DFT results

| Crystal | Symmetry | System | Method | Remark | Result |
|---|---|---|---|---|---|
| InGaZnO4 quenched into the amorphous state at 3 K ps⁻¹ | - | O atom (neighbours Ga at 1.77 Å (which has 4 O), Zn at 1.94 Å (4 O), In at 2.15 Å (5 O); 1.8 Å from the defect) at an O vacancy (charge +2; the missing O was bonded to 1 In, 1 Ga and 1 Zn; nearest metals Ga at 2.2 Å, In at 2.3 Å, Zn at 2.3 Å, Zn at 2.7 Å and Zn at 3.2 Å), 1 eV smearing, energy calibration from the experimental ZnO peak position | r2SCAN with half a core hole | not checked against measurements; a learned potential made the glass | peak cross-section of the O K-edge absorption (1st of 3 peaks) 1.03 Mb; peak cross-section of the O K-edge absorption (2nd of 3 peaks) 0.79 Mb; peak cross-section of the O K-edge absorption (3rd of 3 peaks) 0.53 Mb |
| ordered AlSb0.125As0.875 | F-43m | Mn(i), alloy with an ordered atomic arrangement | HSE06 | - | distance from the Mn atom to its nearest neighbour, As (charge +2) 2.53 Å; distance from the Mn atom to its nearest neighbour, As (charge +1) 2.52 Å |
| w-Al0.75Sc0.25N:(Ca,O) with Ca substituting 2.08% of cations and O substituting 2.08% of anions | - | zero pressure, single Al35Sc12CaN47O SQS realization, lowest switching path found with all atoms free to move independently, 48 f.u. | LDA | not checked against measurements | switching barrier 75.6 meV per formula unit |
| ligand-exchange pathway from MoO(CH3)3Cl + Al(CH3)3 to MoO(CH3)4 + Al(CH3)2Cl in the gas phase | - | - | PW6B95-D3(BJ)//ωB97X-D3(BJ) | not checked against measurements; the saddle lies below the separated products; a lower saddle may exist | activation enthalpy at 298 K (from separated reactants, singlet path) -31.5 kJ/mol |
| amorphous SiO2 surface bearing 1.4 free OH groups per square nanometer | - | etch step (*O)SiF3 + HF(g) + NH3(g) → *OH + NH3(g) + SiF4(g) (HF breaking the last Si-O back bond, with NH3 as the proton's relay; once the site has reacted with 2 HF), at the Si atom initially coordinated to three F at 1.56, 1.57 and 1.58 Å and one O at 1.59 Å, breaking the 1.59 Å bond, 1.45 nm² supercell | r2SCAN+rVV10 | one patch of a glass that a learned potential made; one site of one small amorphous model; the saddle covers only a later part of the step; the surface is metastable, as it has a lower form | zero-point correction to the activation barrier (from the start of the path) -0.14 eV; zero-point correction to the transition-state energy (relative to the separated reactants) 0.14 eV |
| the reaction N2H4* → NH2NH* + H* on Ir(211) precovered with 1.6 hfac per nm² | - | 1.82 nm² cell, hfac: hexafluoroacetylacetonate | harmonic transition-state theory on rev-vdW-DF2 | this method missed its lab check on clean surfaces' barriers; any barrier to entering the layer is left out | log10 of the reaction probability per collision from the gas (300 °C, if the layer doesn't block it) 0.0 |
| vacancy-compensated Nd-doped Pca2₁ ZrO2, Nd on 6.25% of cation sites and vacancies on 1.56% of O sites | - | (001) film, in-plane biaxial strain 0%, a single quasi-random Zr30Nd2O63 configuration | r2SCAN+rVV10 | - | volume per cation site 34.47 Å³; mean polar displacement of the anions from their fluorite sites 0.273 Å; mean in-plane stress (positive if tensile) 0.0 GPa |
| hexacoordinate site on the (01-12) face of GaF3 | - | ligand transfer F* + SiCl2(CH3)2 → Cl* + SiFCl(CH3)2, which hands Cl to a top Ga atom (originally bonded to 6 F), surface area of 2.01 nm² per cell | r2SCAN+rVV10 | this method missed its lab check on barriers; a barrierless path may exist; a lower path may exist; the barrier may be largely the molecule's release from another site; the saddle may be that of another motion | activation barrier (from the adsorbed state) 0.91 eV; transition-state energy (relative to the separated reactants) -0.20 eV; reverse barrier (from the adsorbed products) 1.75 eV; overall barrier (largest rise from any state to a later one, desorption included) 1.27 eV |
| monoclinic HfO2 | P21/c | Mg on Hf's site next to Si on Hf's site, charge -1, spin 1/2, about C1 symmetry, nucleus: O with 1 Si at 1.72 Å and 1 Hf at 2.20 Å, with the most spin | HSE06 | this charge is never the stable one | net p spin on the atom (in its PAW sphere) 0.456 electrons |
| breaking of the Si-O bond in a cluster model of SiO2, Si(OSiH3)F2-OSiH3, on reaction with HF2⁻ in the aqueous phase | - | associative attack at 1 molar etchant, with 4 more water molecules included explicitly | ωB97M-V/C-PCM//B3LYP-D4 | this method missed its lab check; the change with temperature is unreliable; rough, as its top isn't a saddle | log10 of the Eyring rate per bond in s⁻¹ (80 °C, 1 mol/L of etchant) 6.3 |
| MoO2Cl2* + B* → MoO2Cl* + BCl* over Mo(110) at an B precoverage of 23.2 per nm² | - | in-plane cell area 1.12 nm² | harmonic transition-state theory on rev-vdW-DF2 | this method missed its lab check on clean surfaces' barriers; the barrier may be far too high, as the path may not begin at the reactant's lowest pose; may be too fast, as any rise to the separated fragments isn't counted | log10 of the forward rate constant in s⁻¹ (200 °C, per site at unit coverages) 0.8; log10 of the forward rate constant in s⁻¹ (300 °C, per site at unit coverages) 2.9; log10 of the forward rate constant in s⁻¹ (400 °C, per site at unit coverages) 4.3 |
| amorphous Si3N4 with 4.3 F and 4.3 NH per nm² | - | etch step (*N)2SiF2 + Cl(g) → (*N)SiClF2 + *N• (Cl• breaking the Si-N back bond, from the Si side; once the site has reacted with 1 HF), four-coordinate silicon site, initial bond distances 1.58 and 1.58 Å to fluorine, 1.73 and 1.74 Å to nitrogen, 1.16 nm² cell | rev-vdW-DF2//r2SCAN+rVV10 | not checked against measurements; one patch of a glass that a learned potential made; one site of one small amorphous model; the surface is metastable, as it has a lower form; without the halogen atom's spin-orbit coupling | adsorption energy before reaction (negative if bound) -1.04 eV; reaction energy (from the separated reactants to the product, at the best site found) -0.77 eV |
| amorphous oxide with a metal composition of In:Ga:Zn = 1:3:6 | - | O atom (bonded to 2 Ga and 1 Zn; 3.81 Å from the defect) at an O vacancy (charge +2; the missing O was bonded to 4 Zn; nearest metals Zn at 2.4 Å, Zn at 2.8 Å, Zn at 3.0 Å, Zn at 3.1 Å and Ga at 3.6 Å) | r2SCAN | such values missed their lab check; a learned potential made the glass; includes a lasting rearrangement of the glass | quadrupole coupling C_Q of ¹⁷O 5.15 MHz; field-gradient asymmetry η 0.23 |
| amorphous-phase GeS2 | - | one CO2 molecule, most favorable site in one cell, center to nearest glass atom 2.73 Å before insertion, shortest contact after insertion 2.97 Å for O–S, no thermal motion | r2SCAN+rVV10 | a learned potential made the glass | Bader charge of the molecule -0.07 e; longest bond length in the molecule 1.170 Å; largest displacement of an atom of the glass 0.38 Å; strain energy of the glass 0.11 eV |
| near-interface Si dangling bond with one Ge and two Si back-bonds under HfO2/SiO2 on Si-strained Si0.5Ge0.5(001) | - | 0.6 Å into the Si0.5Ge0.5 from interface 4, the lower (001) face of Si0.5Ge0.5 against SiO2, total charge 0, reaction: Si• + H2 → Si-H + H | HISS | one path at one site in one model; the same calculation in HSE06 missed its lab check | reaction energy from separated reactants to separated products 1.14 eV |
| ordered Hf0.5Zr0.5O2 | Pc | (C(O)–Si(Hf)) defect complex, polar orthorhombic phase, Hf and Zr in alternate (001) planes, charge +1, spin 1/2, on the O site with 2 Hf and 1 Zr at a mean 2.11 Å, about C1 symmetry, nucleus: Zr with 7 O at 2.02 to 2.87 Å and 1 C at 2.45 Å, 2.45 Å from the atom with the most spin | HSE06 | - | net spin on the atom (in its Voronoi cell) -0.010 electrons; net s spin on the atom (in its PAW sphere) -0.003 electrons; net p spin on the atom (in its PAW sphere) -0.001 electrons; net d spin on the atom (in its PAW sphere) -0.007 electrons |